Crystal; Symmetry; System; experiment; Method; Remark; E_form [eV/atom]
Au3Ag4; Immm; -; -; r2SCAN; -; -0.07
Hf2VS2Se4; Cm; -; -; rev-vdW-DF2; -; -1.20
Ti2ZnN; P63/mmc; -; -; LDA; -; -1.27
Hf3Fe; Cmcm; -; -; r2SCAN; -; -0.01
ZrIrGa5; P4/mmm; -; -; MACE-MPA-0 (machine-learned potential); -; -0.49
CoMn2TaO6; P1; -; -; TM; doubtful: it includes the strain energy of another functional's geometry; -1.91
alpha-indium(III) telluride; -; -; In2Te3 (ZnS type, F-43m): formation enthalpy -199 kJ/mol (298 K); LDA; doubtful: it includes the strain energy of another functional's geometry; -0.19
Co4Ni3Cu; P2/m; -; -; SCAN+rVV10; doubtful: it includes the strain energy of another functional's geometry; 0.02
VCrFe4; F-43m; -; -; PET-OMat-S (machine-learned potential); -; 0.05
Co2Cu; P-3m1; -; -; MACE-MPA-0 (machine-learned potential); -; 0.07
NbMoSnC; P-3m1; -; -; HSE06; doubtful: it includes the strain energy of another functional's geometry; -0.26
Nb3Ni2Si3Ge; Cm; -; -; r2SCAN+rVV10; -; -0.52
Ag2MgSiS2Se2; C2; -; -; r2SCAN; -; -0.68
YIrIn; C2/m; -; -; r2SCAN+rVV10; doubtful: it includes the strain energy of another functional's geometry; -0.68
NbCrTi4Si2C8; Pm; -; -; PET-OMat-S (machine-learned potential); -; -0.01
Ga5Al2P5Sb2; R3m; -; -; MACE-MPA-0 (machine-learned potential); -; -0.33
PbH3BrClF; Pnma; -; -; r2SCAN+D3(BJ); -; -0.23
Pt2NiAg3; C2/m; -; -; HSE06; -; 0.05
CoAg5Al; I4mm; -; -; GAM; doubtful: it includes the strain energy of another functional's geometry; 0.24
C7H4Cl2Se; P2_1/m; -; -; HSE06+D3(BJ); -; 0.12
Pt4Cu2Se3S3; P3m1; -; -; PBEsol; -; -0.26
UPS; P4/nmm; -; -; SevenNet-l3i5 (machine-learned potential); -; -1.18
TiHfCN; R3m; -; -; MS-PBEl; -; -1.33
InGa4P3Sb2; Imm2; -; -; PBEsol; -; -0.19
ZrTa2Fe3; P4/mmm; spins ferromagnetic; -; r2SCAN; -; -0.05
Pd4Cu5; Immm; -; -; HSE06; -; -0.17
Nb2VSi2; P4/mbm; -; -; r2SCAN; -; -0.66
C2H8CdI2N4S2; P2_1/c; -; -; SevenNet-l3i5+D3(BJ) (machine-learned potential); -; -0.40
Zr5Ni2Pd; P-4m2; -; -; r2SCAN; -; -0.20
Ta2ZnBr6; C2/m; -; -; r2SCAN+D3(BJ); -; -0.95
silicon pyrophosphate; P6_3/m; -; -; LDA; doubtful: it includes the strain energy of another functional's geometry; -2.71
Cs2NpI6; Fm-3m; -; -; MACE-MPA-0+D3(BJ) (machine-learned potential); -; -1.46